Computed values

r²SCAN gives trigonal FeZrSbO6 (P312, No. 149) a bulk modulus B_0 of 206 GPa.
r2SCAN, with independent particles predicts that monoclinic Tl5As (C2/m, No. 12) has an Im(ñ) of the film at 193 nm of 1.71, a n_film(193 nm) of 0.71 and a thickness for OD 3 at 193 nm of 68 nm.
r²SCAN predicts that monoclinic Sr4Ga2O7 (P21/c, No. 14) has a mean atomic volume of 15.4 Å^3/atom.
r2SCAN+U predicts that Bi2FeO6 (P321) has a max. atomic moment of 3.96 μ_B, a magnetization of 0.45 T, an absolute spin polarisation at the Fermi level of 11 % and a min(E_non-FM) − E_FM of 6 meV per magnetic atom.
r2SCAN+rVV10 gives half-Heusler titanium nickel stannide (temperature: 300, grain: 1) a r2SCAN BTE lattice thermal conductivity along c at 300 K of 18.59 W m⁻¹ K⁻¹. Measurements on it find a thermal conductivity of 8 W/(m K) (half-Heusler, polycrystal, 298 K, approximate, total, arc melted and annealed, steady state).
Boltzmann equation in PET-MAD, on a structure that the potential relaxed and DFT didn't gives tetragonal BeAl2Te4 (I-4, No. 82) (temperature: 300) a ratio of coherences' conductivity κ_C to total lattice thermal conductivity at 300 K (Boltzmann equation, machine-learned force field) of 0.40 %, a Γ_4ph/Γ_total of heat-carrying modes (300 K, BTE, ML potential) of 7.1 %, a phonon mean free path at 50% cumulative lattice thermal conductivity at 300 K (BTE, machine-learning potential) of 101.0 nm, a 300 K lattice thermal conductivity (LTC) along a from the Peierls–Boltzmann equation using a machine-learned potential of 10.30 W m⁻¹ K⁻¹, a κ_lat along the b axis at 300 K from the phonon Boltzmann equation with a machine-learned potential of 10.30 W m⁻¹ K⁻¹ and a MLIP-based BTE lattice thermal conductivity along c at 300 K of 10.55 W m⁻¹ K⁻¹.
phonons at Γ and the response to a field (r2SCAN) predicts that rhombohedral MgCdO2 (R-3m, No. 166) has a static relative permittivity supplied to AMSET of 14.4 and a ħω_po of 68 meV.
HSE06 with independent particles, at long wavelengths predicts that SrZnO2 (Pnma) has a long-wavelength birefringence in the independent-particle approximation with HSE06 bands of 0.039 and a long-wavelength refractive index (HSE06-IPA) of 1.86.
r²SCAN gives monoclinic Sr2PtAs2 (C2/m, No. 12) a bulk modulus B_0 of 59 GPa.
r²SCAN gives monoclinic Ag2Ga2TeS3 (C2, No. 5) a mean atomic volume of 23.5 Å^3/atom.
r2SCAN, for the best-conducting or the mean polarisation predicts that tetragonal Zr3S (P42/n, No. 86) (remark: above a zero of ε1 at 1.24 eV that is too damped to count) has a lowest plasmon energy for the electric field along the most conductive direction or averaged over directions of 18.96 eV.
HSE predicts that monoclinic dirubidium tungstate (C2/m, No. 12) has a formation energy per atom of -2.19 eV/atom.
Boltzmann transport at a constant relaxation time (r2SCAN's bands fitted to HSE06's, with spin-orbit coupling) predicts that chalcopyrite CuBS2 (temperature: 900, bands: hse06, doping: 20) has a Seebeck coefficient at 900 K and a hole concentration of 10²⁰ cm⁻³ in the constant relaxation time approximation of 395 μV K⁻¹, a hole conductivity effective mass m*_c (p = 10²⁰ cm⁻³, T = 900 K) of 1.53 m₀, a p-type N_v*K* at 900 K and a carrier density of 10²⁰ cm⁻³ of 3.2, a peak thermoelectric power factor (PF) for holes at 900 K with a constant relaxation time of 10 fs of 75.0 μW/(cm K²), a maximum p-type power factor along the best axis at 900 K (τ = 10 fs) of 85.8 μW/(cm K²) and a thermoelectric power factor (PF) anisotropy ratio, best/worst axis, with hole doping optimised for the best axis (T = 900 K) of 1.6.
HSE gives Ag2HgGeTeS3 (P1) a calculated smallest direct band-gap energy E_g,dir of 1.45 eV.
r²SCAN predicts that ScCoAl (Amm2) has a mean atomic volume of 15.6 Å^3/atom.
Boltzmann equation in r2SCAN gives Hf3RhO (Cmcm) a fractional contribution of intermode tunnelling to κ_ph at T = 300 K from the phonon Boltzmann equation in r2SCAN of 4.44 % and a mean relative phonon linewidth at 300 K (BTE, r2SCAN) of 2.24 %.